DFT results

Crystal, System, Theory, Remark, Core-level shift ΔE_B of Sn 3d5/2 referenced to Sn bonded to 4 N in isolated TDMASn molecules [eV]
"hydroxyl-terminated monoclinic HfO2 (-111) (terminal OH: 2.3 nm⁻², bridging OH: 2.3 nm⁻², H2O: 2.3 nm⁻²)", "Sn atom (in C8H25N4Sn; bonded to 4 N, and to 2 O of the surface) of reacted Sn(NMe2)4 (turned into C8H25N4Sn (with H from the slab, on Hf and O)), coverage 0.76 × 10¹⁴ cm⁻²", PBEsol ΔSCF on r²SCAN+rVV10 geometries, not checked against measurements; other products may be lower, -0.33